Calculated properties

rev-vdW-DF2 gives Hacac/Ir(111) (Hacac: acetylacetone (enol)) a shortest O-Ir distance (adsorbate O, surface Ir) of 2.12 Å, a shortest C-Ir distance (adsorbate C, surface Ir) of 2.12 Å, a longest carbon-carbon bond length in the adsorbate of 1.53 Å and a maximum C-O bond length within the adsorbate of 1.49 Å.